DFT results

| Formula | Symmetry | System | Method | Remark | Atomic volume [A^3/atom] |
|---|---|---|---|---|---|
| Ga2V3TaC2 | P3m1 | - | DFT-PBEsol | - | 12.2 |
| SnIn | P4/mmm | -2% axial strain in the [100] direction | DFT-r2SCAN | doubtful: the k-mesh, or the interpolation on it, may be too coarse | 26.7 |
| ZnAuPdZr | F-43m | - | DFT-r2SCAN | - | 17.1 |
| ordered Mg0.25Cd0.75S | C2/m | - | PET-OMat-S (machine-learned potential) | - | 20.1 |